| Compound | Space group | Functional | Median of the optical transition energies [eV] |
|---|---|---|---|
| trigonal CsCaSbCl6 | P312, #149 | revTPSS | 7.478 |
| cubic RbBaP | F-43m, #216 | HSE06+BSE | 3.510 |